DFT-r2SCAN predicts that Ca2HfPt4Ga3 (P-4m2) has a states at the Fermi level of 0.51 per eV per atom.
r2SCAN+rVV10 gives Ba12Pd5Ag intermetallic (No. 12) a states at the Fermi level of 0.60 per eV per atom.
DFT-r2SCAN predicts that CaPd5Au6 intermetallic (No. 65) has a states at the Fermi level of 0.35 per eV per atom.
DFT-r2SCAN gives CuAgAu6 (P4/mmm) a states at the Fermi level of 0.28 per eV per atom.
DFT-r2SCAN predicts that NbNiCu (Imm2) has a states at the Fermi level of 0.53 per eV per atom.
DFT-r2SCAN predicts that SrCaZn10 intermetallic (No. 47) has a states at the Fermi level of 0.32 per eV per atom.
r2SCAN+rVV10 predicts that K2Sc2Sb2S (I4/mmm) has a states at the Fermi level of 0.18 per eV per atom.
DFT-r2SCAN gives Ni7Ge (nickel germanide) (No. 187) a states at the Fermi level of 1.32 per eV per atom.
DFT-r2SCAN gives Sc3Ag2Zn intermetallic (No. 164) a states at the Fermi level of 0.66 per eV per atom.
DFT-r2SCAN predicts that NbVGaC (P-6m2) has a states at the Fermi level of 0.46 per eV per atom.
DFT-r2SCAN predicts that Ca8Ag2Au intermetallic (No. 12) has a states at the Fermi level of 0.71 per eV per atom.
DFT-r2SCAN gives TiW intermetallic (No. 11) a states at the Fermi level of 1.34 per eV per atom.
DFT-r2SCAN predicts that Ca4PdAu (P4/mmm) has a states at the Fermi level of 0.42 per eV per atom.
DFT-r2SCAN predicts that Y3IrC4 (yttrium iridium carbide) (No. 71) has a states at the Fermi level of 0.33 per eV per atom.
DFT-r2SCAN gives V2CoRh intermetallic (No. 123) a states at the Fermi level of 1.01 per eV per atom.
DFT-r2SCAN predicts that Mo2Pd3Pt4 intermetallic (No. 12) has a states at the Fermi level of 0.57 per eV per atom.